First-principles data

At the ωB97X-D3(BJ) level, gaseous AlCl(NiPr2)⁺ (singlet, cation of: chloro(diisopropylamido)aluminium) shows a zero-point energy correction of 5.375 eV.

According to transition-state theory on optB88-vdW//r2SCAN+rVV10, the reaction Mo(CO)6 → Mo(CO)5* + CO* at a full inhibitor layer of ethanol (bound by EtOH → C2H5O* + ½ H2; 6.7 per nm²), less one molecule per cell, on clean tungsten (110) surface (10 Pa gas pressure, 1.48 nm² cell) (remark: not checked against measurements; from a constrained structure, not a true saddle; the inhibitors move aside, over an unknown barrier; the reference layer relaxed to a lower form; the top may be a constrained point on the way into the layer; with estimated vibrations) has an Arrhenius activation energy for reaction from the adsorbed state (250 °C) of 2.36 eV, a log10 of the rate constant from the adsorbed state in s⁻¹ at 250 °C of -12.4 and a lg of the reactive collision probability at the surface at 250 °C of -25.9.

According to HSE06-D3(BJ) on r2SCAN+rVV10 geometries, a bilayer of α-In2Se3-type Ga2Se3 (fourfold side down) sliding from AbBcA BcCaB to AbBcA CaAbC stacking (sites lettered from the bottom, anions in capitals) (remark: not checked against measurements) has a change in the electrostatic potential jump, upper minus lower vacuum of -13.2 mV and a switchable 2D polarisation (half the magnitude of the change in vertical dipole per unit area) of 0.058 pC/m.

According to LAK on r2SCAN geometries, an O atom (bonded to 2 Ga and 1 Zn at 1.90 to 1.96 Å) in a-InGaZnO (In:Ga:Zn = 1:2:1) (quenched sample no. 1, free of defects) (remark: such values missed their lab check; a learned potential made the glass) has a ¹⁷O QCC (C_Q) of -5.08 MHz.

At the CCSD(T)//ωB97X-D3(BJ) level, the ligand redistribution CrO2Cl2(g) + Al(CH3)3(g) → CrO2(CH3)Cl(g) + Al(CH3)2Cl(g) (remark: not checked against measurements; its basis overbinds saddles with such heavy atoms, so the barrier is probably too low) shows a H(TS) − H(separated reactants) at 298 K on the singlet (S = 0) surface of -1.4 kJ/mol.

At the LAK level, YAuSn (space group P63mc) (structure optimized with r2SCAN) shows a Sharvin conductance per unit area through the (0001) plane of 0.0452 ×10¹⁵ S/m², a Sharvin conductance per unit area through the (10-10) plane of 0.0659 ×10¹⁵ S/m², a Sharvin conductance per unit area through the (11-20) plane of 0.0683 ×10¹⁵ S/m² and a Sharvin conductance per unit area through the (10-11) plane of 0.0633 ×10¹⁵ S/m².

According to r2SCAN + harmonic transition-state theory, a Si dangling bond (backed by two Ge and one Si) near the interface of HfO2/SiO2 on Si0.75Ge0.25(001) strained to Si (0.6 Å into the Si0.75Ge0.25 from interface 4, the lower (001) face of Si0.75Ge0.25 against SiO2, total charge +1, reaction: Si-H + H on an anion → bare Si + H2) (remark: one path at one site in one model; only H's modes are counted; no tunnelling; the same calculation in HSE06 missed its lab check) has a forward H/D kinetic isotope effect at 125 °C of 4.4, a forward H/D kinetic isotope effect at 400 °C of 2.6, a k_H/k_D for the reverse reaction at 125 °C of 2.0 and a k_H/k_D for the reverse reaction at 400 °C of 2.0.

At the r2SCAN+rVV10 level, a surface Ir atom (bonded to 9 Ir, and to Al of the adsorbate; level with the adsorbate-free surface's top heavy atom) beside intact adsorbed AlMe2(OiPr) on bare Ir(111) (coverage 0.98 per nm²) (remark: partly dissociated, with a bond stretched by over 18%) shows a shortest Ir-Ir bond distance of 2.65 Å, a maximum Ir–Ir bond length of 2.82 Å and a bond length between surface Ir and adsorbate Al of 2.47 Å.